Simulation summary

When an M-phase (P21/c) HfO2 (-101) film with 8 layers of metal ions and vacuum on both sides (at -1.5% biaxial strain, bare) is calculated with r²SCAN+rVV10 (remark: not checked against measurements; the k-mesh can miss a band edge), the ionisation energy (mean of both faces) is 6.64 eV, the electron affinity (mean of both faces) is 2.34 eV and the theoretical band gap (counting any surface states) is 4.31 eV.
When the reaction O-Zr(C5H5)(NMe2)2* → O-ZrH(C5H5)(NMe2)* + MeN=CH2 (β-hydride elimination; following O-H* + ZrCp(NMe2)3 → O-Zr(C5H5)(NMe2)2* + HNMe2; the grafted Zr is bonded to one O of the surface) on hydroxylated α-cristobalite SiO2(101) with 4.9 single silanols per nm² (1.63 nm² cell) is calculated with r²SCAN+rVV10, the Zr-H distance at the transition state (a bond that the reaction forms) is 1.88 Å, the C-H distance at the transition state (a bond that the reaction breaks) is 2.10 Å, the Zr-N distance at the transition state (a bond that the reaction breaks) is 3.09 Å and the lower bound on the transition state's imaginary frequency is 44 cm-1.
When charge-compensated Al/Ge co-doped polar orthorhombic HfO2 (Pca2_1) with Al on 12.5% and Ge on 6.25% of cation sites and vacancies on 3.12% of O sites (stress-free, one quasi-random Hf26Al4Ge2O62 cell, single domain, axis 1 the long one and 3 along the polarization as counted from fluorite) is calculated with r2SCAN (remark: not checked against measurements; the polar phase is strongly distorted), the piezoelectric constant e33 is -1.01 C/m², the piezoelectric constant e31 is -1.44 C/m², the piezoelectric constant e32 is -1.06 C/m², the piezoelectric constant e15 is -0.40 C/m² and the piezoelectric constant e24 is 0.27 C/m².
We ran PBEsol on ZB Al0.67Sc0.33N:Ca,O (8.33% of cations replaced by Ca, 8.33% of anions by O) (stress-free, one quasi-random Al28Sc16Ca4N44O4 cell) (remark: not checked against measurements) and found that its energy relative to the wurtzite phase is 134.0 meV per formula unit.
We ran PBEsol on diffusion of the Si vacancy along the Σ5 (310)[001] symmetric tilt grain boundary in fluorite CoSi2 (remark: not checked against measurements) and found that its segregation energy from the same defect in bulk CoSi2 (negative if bound) is -1.57 eV.
When wurtzite AlN with Lu on 25% of the cation sites (stress-free, one quasi-random Al36Lu12N48 cell) is calculated with PBEsol (remark: the same calculation in r2SCAN+rVV10 missed its lab check), the optical permittivity perpendicular to c is 5.27 and the optical permittivity along c is 5.48.
When the aqueous cleavage of the Si-N bond of Si(NH2)3-NH2 (a cluster model of silicon nitride) by HO2⁻ (keeping its O-O bond) (3 further explicit waters, etchant at 1 mol/L, associative path) is calculated with PBE0-D3(BJ)/SMD//B3LYP-D4 (remark: this method missed its lab check), the Gibbs energy of the reactant complex relative to the separated reactants (25 °C) is 10.0 kJ/mol, the Gibbs energy of the first transition state relative to the separated reactants (Si-O forms, 25 °C) is 48.8 kJ/mol, the Gibbs energy of the first intermediate relative to the separated reactants (adduct, 25 °C) is 33.9 kJ/mol, the Gibbs energy of the second intermediate relative to the separated reactants (adduct, 25 °C) is 11.6 kJ/mol, the Gibbs energy of the third intermediate relative to the separated reactants (adduct, 25 °C) is 15.8 kJ/mol and the Gibbs energy of the third transition state relative to the separated reactants (Si-N breaks, 25 °C) is 21.6 kJ/mol.
We ran PBE0-D3(BJ)//ωB97X-D3(BJ) on the gas-phase dissociative electron attachment e⁻ + TeH(OEt) → TeH + OEt⁻ (remark: not checked against measurements) and found that its thermochemical threshold energy at 0 K is 0.40 eV.
We ran PBE0-D3(BJ) on the gas-phase reaction TaMe5 + HF → TaMe4F + CH4 and found that its magnitude of the transition state's imaginary frequency is 175 cm-1, its F-H distance in the transition state (breaking bond) is 1.010 Å, its Ta-C distance in the transition state (breaking bond) is 2.317 Å, its C-H distance in the transition state (forming bond) is 1.594 Å and its Ta-F distance in the transition state (forming bond) is 2.362 Å.
We ran r²SCAN+rVV10 on rescaled rev-vdW-DF2 geometries on the N-terminated (10-11) surface of epsilon-phase TaN containing one O-on-Ta point defect at a depth of 0.6 Å (O relaxes off the site) (remark: the same calculation in rev-vdW-DF2 missed its lab check on pure metals; metastable, as the impurity lies over 1 eV lower away from the site; reference state: metastable, as a structure with a displaced host atom lies over 1 eV lower) and found that its segregation energy (from the like site 3.7 Å deep, negative if this site is favored) is -2.64 eV.
When an O atom (neighbours Zn at 2.00 Å (which has 4 O), Zn at 2.07 Å (4 O), In at 2.13 Å (3 O), In at 2.22 Å (5 O); 5.96 Å from the defect) at an O vacancy holding one H (charge 0; as H on metal; the missing O was bonded to 4 Zn; nearest metals Zn at 1.7 Å, Zn at 1.8 Å, Zn at 2.3 Å, Zn at 3.2 Å and Zn at 3.4 Å) in amorphous In-Zn-O with In:Zn = 1:2 is calculated with r2SCAN (remark: a learned potential made the glass; this form is never the stable one in HSE06), the net s spin on the atom (in its PAW sphere) is 0.005 electrons and the net p spin on the atom (in its PAW sphere) is 0.060 electrons.
We ran HSE06 (partly with r²SCAN force constants) + T-matrix and Boltzmann transport on the point defect K_Mg in rock-salt MgO (charge -1, no free-carrier scattering) (remark: the same calculation in r2SCAN missed its lab check on dopants that give free carriers; the defect's scattering is probably a little low) and found that its lattice thermal conductivity at 300 K (1e17 defects/cm³) is 54.8 W/(m K), its lattice thermal conductivity at 300 K (1e18 defects/cm³) is 54.7 W/(m K), its lattice thermal conductivity at 300 K (1e19 defects/cm³) is 53.0 W/(m K), its lattice thermal conductivity at 300 K (1e20 defects/cm³) is 43.6 W/(m K) and its lattice thermal conductivity at 300 K (1e21 defects/cm³) is 24.5 W/(m K).
We ran optB88-vdW//rev-vdW-DF2 on surface decomposition of SiBrI2* to SiBrI* + I* on the Si termination of TiSi2(111) in the C54 phase (remark: the same calculation in rev-vdW-DF2 missed its lab check) and found that its activation barrier from the adsorbed reactant is 0.08 eV.
We ran PBEsol on the 180-degree domain wall lying in (010) in ferroelectric Pca21 ZrO2 (with the tetragonal pattern reversed and the polar layers shifted by half a cell, at +2% biaxial strain across the polar axis) (remark: not checked against measurements) and found that its wall energy is 244.3 mJ/m² and its change in polarization across the wall (with oxygen staying in its cation tetrahedron) is 93.1 μC/cm².
When the gas-phase dissociative ionization e⁻ + SnClBr2 → SnBr2⁺ + Cl + 2 e⁻ is calculated with r²SCAN-D4//ωB97X-D3(BJ) (remark: not checked against measurements), the thermochemical threshold energy at 0 K is 11.47 eV.
We ran ωB97X-D3(BJ) on the reactant complex of the gas-phase reaction Si(CH3)2(N(CH3)2)2 + cyclo[NHSiH2NHSiH2] → Si(CH3)2(N(CH3)2)(NHSiH2NHSiH2N(CH3)2) (singlet; second reactant: a molecular model of a silazane ring of two Si; surface modeled: silicon nitride) (remark: a structure keeps a stray imaginary mode) and found that its entropy at 298 K and 1 bar relative to the separated reactants is -185.3 J/(mol K).
When the gas-phase reaction SnMe3(NHEt) → SnMe3(NH2) + C2H4 is calculated with PBE0-D3(BJ) (remark: not checked against measurements), the activation enthalpy at 298 K (one step) is 246.7 kJ/mol and the activation entropy at 298 K and 1 bar (one step) is 0 J/(mol K).
When F on O's site in amorphous Ga2O3 (at an O site originally bonded to Ga at 1.83 Å, Ga at 1.90 Å, Ga at 1.93 Å) is calculated with HSE06 (remark: a learned potential made the glass; not checked against measurements; one site in one model; includes a lasting rearrangement of the glass), the transition level below conduction band (+1/-1) is -0.01 eV.
When the point defect Co_Ge in diamond-cubic Ge (No. 227) (in its lowest form at each charge) is calculated with DD-r²SCAN, the lowest principal value of the elastic dipole (positive if it expands the crystal) (charge -1, Fermi level at the valence band top) is -6.0 eV, the middle principal value of the elastic dipole (positive if it expands the crystal) (charge -1, Fermi level at the valence band top) is 0.0 eV and the highest principal value of the elastic dipole (positive if it expands the crystal) (charge -1, Fermi level at the valence band top) is 0.0 eV.
We ran PBEsol (partly with r²SCAN force constants) + T-matrix and Boltzmann transport on the point defect Cr_In in bixbyite In2O3 (No. 206) (C2-symmetric In site, charge +1, 2 unpaired electrons, no free-carrier scattering, 1e20 defects/cm³) (remark: the same calculation in r2SCAN missed its lab check on dopants that give free carriers; the defect's scattering is probably a little low; leaves out scattering by the defect's spin or reorientation) and found that its mean phonon-defect scattering rate from the force-constant change alone (0.5 THz) is 0.0098 ns⁻¹, its mean phonon-defect scattering rate from the force-constant change alone (1 THz) is 0.19 ns⁻¹, its mean phonon-defect scattering rate from the force-constant change alone (1.5 THz) is 1.1 ns⁻¹, its mean phonon-defect scattering rate from the force-constant change alone (2 THz) is 4.6 ns⁻¹, its mean phonon-defect scattering rate from the force-constant change alone (3 THz) is 33 ns⁻¹ and its mean phonon-defect scattering rate from the force-constant change alone (4 THz) is 43 ns⁻¹.
When the reaction MoO2Cl2 → MoOCl2* + O* at a full inhibitor layer of butylphosphonic acid (bound by BuPO3H2 → PC4H10O3* + ½ H2; 5.9 per nm²) on clean molybdenum (110) surface (1.54 nm² cell) is calculated with r²SCAN+rVV10 (remark: not checked against measurements; a structure isn't fully relaxed; from a constrained structure, not a true saddle; its electronic state is in doubt; the adsorbed precursor is ionized, so this holds only at about one per cell; the inhibitors move aside, over an unknown barrier), the activation barrier (from the adsorbed state) is 5.14 eV.
We ran PBEsol on HSE06 geometries on the O_i–Ge_Si complex in beta-Si3N4 (charge -1, spin 1/2, about C1 symmetry, nucleus: N with 3 Si at 1.74 to 1.75 Å, 2.54 Å from the atom with the most spin) (remark: this charge is never the stable one) and found that its isotropic ¹⁴N hyperfine coupling a is 4.23 MHz, its axial ¹⁴N hyperfine coupling b (A∥ = a + 2b) is 3.77 MHz, its quadrupole coupling eQVzz/h of ¹⁴N is -2.11 MHz and its net spin on the atom (in its Voronoi cell) is 0.067 electrons.
When the fourth intermediate in the aqueous cleavage of the Si-N bond of Si(NH2)3-N(SiH3)2 (a cluster model of silicon nitride) by H3PO4 (3 further explicit waters, etchant at 1 mol/L, associative path; at this point: adduct) is calculated with B3LYP-D4/C-PCM, the Si-N distance (bond to the leaving group) is 1.817 Å.
We ran PBEsol on W hopping between interstitial positions in wurtzite AlN (path: the lowest for long-range travel within one plane, charge +2) (remark: the supercell may bias an open shell's anisotropy; not checked against measurements) and found that its slope of the migration barrier with tensile biaxial strain in the (001) plane is -63 meV/%, its slope of the migration barrier with tensile strain under uniaxial stress along [100] (minimum over orientations) is -74 meV/% and its slope of the migration barrier with tensile strain under uniaxial stress along [100] (maximum over orientations) is 65 meV/%.